Calculated properties

a regular Si-Si bond with added OH near the interface of SiO2 on Si0.75Ge0.25(001) strained to Si, 1.6 Å into the Si0.75Ge0.25 from interface 1
functional: TASK
remark: one site in one model; a metastable level in HSE06; a lower structure may be missing; its depth differs with its charge; the same calculation in HSE06 missed its lab check
0/-1 CTL relative to the Si₀.₇₅Ge₀.₂₅ VBM: 0.24 eV

missing O atom near the interface of noncrystalline Al₂O₃ with the β-Ga₂O₃(2̄01) surface, a-Al₂O₃ side, 3.4 Å from interface 1, site with 3 Al nearest neighbors
functional: TASK
remark: one site in one model; shallow levels aren't counted; a lower structure may be missing
equilibrium charge state for EF at EV of β-Ga₂O₃: 2 e
stable charge state q for EF at conduction-band minimum of β-Ga₂O₃: 0.00 e

shorted KNbO₃ FeCAP (P4mm phase, (001) orientation) with LaO-terminated LaNiO₃(001) on both sides, 17 cation planes thick, ending in NbO2, cubic perovskite LaNiO3 strained to fit the film, started as one domain, polarity named as it started
functional: HSE06 band edges on the r2SCAN+rVV10 line-up
remark: this method missed its lab check; the film split into two opposed domains, so its polarization and field are only means; sensitive to the k-mesh; carriers spilled into the film in r2SCAN+rVV10, so barriers and fields reflect a pinned band edge, not the interface; rough, as the potential in the film isn't linear
electron barrier height for polarization directed away from the interface: -0.12 eV
electron SBH at the interface on the head side of the polarization vector: -0.14 eV
p-type SBH (polarization away from the interface): 3.01 eV
p-type Schottky barrier with polarisation pointing towards the interface: 3.03 eV

unpassivated Ta(110) surface, reaction SiCl4 → SiCl3* + Cl* (dissociative adsorption), periodic surface cell, 1.23 nm²
functional: transition-state theory on RPBE//r2SCAN+rVV10
remark: r2SCAN+rVV10 missed its lab check on barriers
lg(r/s⁻¹) per free surface site, gas → TS, 1 Torr, 200 °C: -5.8
lg(r/s⁻¹) per free surface site, gas → TS, 1 Torr, 300 °C: -4.4
lg(r/s⁻¹) per free surface site, gas → TS, 1 Torr, 400 °C: -3.4